DFT results

At the optB88-vdW//r2SCAN+rVV10 level, the reaction N-H* + HfCp2Me2 → N-Hf(C5H5)2Me* + CH4 (HfCp2Me2 = bis(cyclopentadienyl)dimethylhafnium) at a full inhibitor layer of acetylacetone (enol) (bound by Hacac + NH2* → C5H7O2* + NH3; 3.4 per nm²), less one molecule per cell, on amorphous Si3N4, surface groups: 4.3 NH2/nm² + 4.3 NH/nm² (1.16 nm² of surface per supercell) (remark: not checked against measurements; its edge-sharing tetrahedra may be unusually reactive; one patch of a glass that a learned potential made; the slab has a lower form) shows a transition-state level, with the zero of energy at the separated reactants of 1.73 eV, an Ea from the adsorbed state of 2.77 eV, an ETS(inhibited) − ETS(uninhibited), each at its best site of 1.77 eV, a ΔEr for forming the adsorbed products from the non-interacting reactants of 0.30 eV and an E(separated products) − E(separated reactants) of -0.61 eV.

According to RPBE//r2SCAN+rVV10, the reaction HfCpCl3 → C5H4Cl3Hf* + H* (by C-H scission; HfCpCl3 = trichloro(cyclopentadienyl)hafnium) on bare tungsten(110) (1.13 nm² of surface per supercell) (remark: r2SCAN+rVV10 missed its lab check on barriers; a lower path may exist) has a transition-state level, with the zero of energy at the separated reactants of 0.02 eV.

At the ωB97M-V//r2SCAN+rVV10 level, the reaction [C4H10O3P]* + Ru(chd)(CO)3 → [C4H10O3P]Ru(chd)(CO)2* + CO (Ru(chd)(CO)3 = tricarbonyl(1,3-cyclohexadiene)ruthenium) at a full inhibitor layer of butylphosphonic acid (bound by BuPO3H2 + OH* → PC4H10O3* + H2O; 3.4 per nm²) on amorphous SiO2 surface bearing 4.1 OH groups per nm² (1.45 nm² of surface per supercell) (remark: not checked against measurements; from a constrained structure, not a true saddle; one patch of a glass that a learned potential made; the slab has a lower form) shows a transition-state level, with the zero of energy at the separated reactants of 0.65 eV and an Ea from the adsorbed state of 1.49 eV.

According to r2SCAN+rVV10, the reaction Ru(tmm)(CO)3 → Ru(tmm)(CO)2* + CO* (Ru(tmm)(CO)3 = tricarbonyl(trimethylenemethane)ruthenium) at a full inhibitor layer of 3-hexyne (bound by hexyne → C6H9* + ½ H2; 3.2 per nm²) on bare Ru(0001) (1.57 nm² cell) (remark: not checked against measurements) has a transition-state level, with the zero of energy at the separated reactants of 1.54 eV, an Ea from the adsorbed state of 1.99 eV, an ETS(inhibited) − ETS(uninhibited), each at its best site of 5.48 eV and a ΔEr for forming the adsorbed products from the non-interacting reactants of -0.48 eV.

According to optB88-vdW//r2SCAN+rVV10, the reaction MoO2Cl2 → MoOCl2* + O* at a full inhibitor layer of butylamine (bound by BuNH2 → C4H10N* + ½ H2; 5.9 per nm²), less one molecule per cell, on bare molybdenum(110) (1.54 nm² of surface per supercell) (remark: not checked against measurements; the top may be a constrained point on the way into the layer) has a transition-state level, with the zero of energy at the separated reactants of -0.81 eV and an ETS(inhibited) − ETS(uninhibited), each at its best site of 3.82 eV.

According to optB88-vdW//r2SCAN+rVV10, the reaction [C4H7O]* + MoF6 → F* + [C4H7O]MoF5* at a full inhibitor layer of butanal (bound by butanal → C4H7O* + ½ H2; 5.6 per nm²), less one molecule per cell, on bare (100) face of TiN (1.78 nm² of surface per supercell) (remark: not checked against measurements; a lower path may exist; from a constrained structure, not a true saddle; the top may be a constrained point on the way into the layer) has a transition-state level, with the zero of energy at the separated reactants of -1.43 eV.

At the rev-vdW-DF2//r2SCAN+rVV10 level, the reaction O-H* + MoO2Cl2 → O-MoO2Cl* + HCl at a full inhibitor layer of dichlorodimethylsilane (bound by SiMe2Cl2 + H* → SiC2H6Cl* + HCl; 3.6 per nm²) on amorphous Al2O3 surface bearing 7.2 OH groups per nm² (1.11 nm² of surface per supercell) (remark: not checked against measurements; one patch of a glass that a learned potential made; the slab has a lower form) shows a transition-state level, with the zero of energy at the separated reactants of 2.24 eV, an Ea from the adsorbed state of 2.61 eV, a ΔEr for forming the adsorbed products from the non-interacting reactants of 1.99 eV and an E(separated products) − E(separated reactants) of 1.20 eV.

At the rev-vdW-DF2//r2SCAN+rVV10 level, the reaction [C6H5N]H* + Ru(EtCp)2 → [C6H5N]Ru(EtCp)* + EtCpH (Ru(EtCp)2 = bis(ethylcyclopentadienyl)ruthenium) at a full inhibitor layer of aniline (bound by aniline + OH* → C6H6N* + H2O; 4.2 per nm²), less one molecule per cell, on amorphous HfO2 with 6.7 OH per nm² (1.19 nm² cell) (remark: not checked against measurements; one patch of a glass that a learned potential made) shows a transition-state level, with the zero of energy at the separated reactants of 2.18 eV, an Ea from the adsorbed state of 2.87 eV, a ΔEr for forming the adsorbed products from the non-interacting reactants of 1.63 eV and an E(separated products) − E(separated reactants) of 1.81 eV.